Computed values

[SevenNet-0 (machine-learned potential)] intermetallic RuRhAl (space group No. 47): ΔEf = 0.08 eV per atom
[TPSS] HfTaSi2 (hafnium tantalum silicide) (space group No. 166) (remark: doubtful: it includes the strain energy of another functional's geometry): ΔEf = -0.31 eV per atom
[PBE+rVV10L] Hf3GeO8 (space group No. 12): ΔEf = -3.09 eV per atom
[revPBE] Ba2ZrTiO6 (space group Fm-3m), started as Fm-3m (remark: doubtful: it includes the strain energy of another functional's geometry): ΔEf = -2.99 eV per atom
[PBE+D3] ZnSiN2 (space group R3m): ΔEf = -0.51 eV per atom
[DFT (LDA)] intermetallic AgNiAl2 (space group No. 187): ΔEf = -0.30 eV per atom
[revPBE] cubic perovskite barium titanate: ΔEf = -2.92 eV per atom [experiment: BaTiO3 (P4mm): formation enthalpy = -1659.8 kJ/mol, or -3.4405 eV/atom (298 K)]
[revPBE] zinc-blende ZnO: ΔEf = -1.42 eV per atom [experiment: ZnO (wurtzite, P63mc): formation enthalpy = -350.5 kJ/mol (298.15 K)]
[PET-OMat-S (machine-learned potential)] InNiBr3 (space group Pnma): ΔEf = -0.62 eV per atom
[DFT (LDA)] CaP6 (calcium phosphide) (space group No. 221): ΔEf = 0.62 eV per atom
[DFT-PBEsol] BaAlGaO3Cl2 (space group P-62c): ΔEf = -2.34 eV per atom
[rSCAN] PbGe2 (lead germanide) (space group No. 187) (remark: doubtful: it includes the strain energy of another functional's geometry): ΔEf = 0.24 eV per atom
[DFT-PBE] CdHgAsI (space group R3m): ΔEf = -0.21 eV per atom
[SevenNet-l3i5 (machine-learned potential)] Nb2W3C2N3 (space group No. 6): ΔEf = -0.44 eV per atom
[PET-MAD-S 1.6 (machine-learned potential)] In2GaN2As (space group No. 44): ΔEf = -0.20 eV per atom
[SevenNet-0 (machine-learned potential)] TiO2 (space group P3121): ΔEf = -3.05 eV per atom [experiment: TiO2 (phase not stated): formation enthalpy = -912 kJ/mol (298 K)]